Simulation summary

When Al substituting for Fe (site 1 of 2) in Cs6Fe2O5 in Cm (1 out of 4) is calculated with PBEsol, the net spin moment of the cell is 3 μB and the largest spin moment on one atom is 3.048 μB.
When CsTlO2 in R-3m is calculated with MACE-MPA-0+D3(BJ) (machine-learned potential) (remark: without LO-TO splitting), the highest zone-center phonon is 380 cm⁻¹.
We ran PET-OMAD-S (machine-learned potential) on Sb substituting for S in InS in Pnnm (1 out of 16) (remark: doubtful: it relaxed to a cell whose proportions differ from the given one's by over 8%) and found that its substitution energy is 1.81 eV.
When the (100) face of In2Ga2S3Se3 in C2 (4.8 Å thick film) is calculated with mBEEF (remark: doubtful: it includes the strain energy of another functional's geometry), the surface energy is 0.20 J/m².
We ran MACE-MPA-0+D3(BJ) (machine-learned potential) on Cd substituting for Bi (site 3 of 4) in Bi4Sb2S2Te7 in P1 (1 in 8) and found that its substitution energy is 0.10 eV.
We ran PBEsol on the (110) surface of TiFe2Ga in Fm-3m (4.1 Å film) (remark: doubtful) and found that its magnetic moment is 0.58 μB per atom.
We ran r2SCAN on Al substituting for Cd in Na2CdSTe in P3m1 (1 out of 9) and found that its lattice constant a is 4.609 Å, its lattice constant c is 7.196 Å, its mean distance from the doped site to its nearest neighbour is 2.239 Å and its change in volume per atom is 0.397 %.
When the (100) face of MoCo2Pt in I-4m2 (5.5 Å thick film) is calculated with HSE06, the magnetic moment is 1.02 μB per atom.
When a neutral O vacancy in LaYO3 in P-6m2 (30-atom cell, from the pure elements) is calculated with r2SCAN, the formation energy is 6.36 eV.
When Bi substituting for Hf (site 1 of 3) in Hf3SnO8 in P2 (1 in 6) is calculated with r2SCAN, the net spin moment of the cell is 1 μB and the largest spin moment on one atom is 0.158 μB.
When a neutral Fe vacancy in BaFeCoP2 in I-4m2 (25-atom cell) is calculated with HSE06, the density of states within about 0.4 eV of the Fermi level is 0.304 states/eV per atom.
When Zr substituting for Sr (14-fold site) in Sr5As3 in P63/mcm (1 in 30) is calculated with r2SCAN, the density of states within about 0.4 eV of the Fermi level is 0.339 states/eV per atom.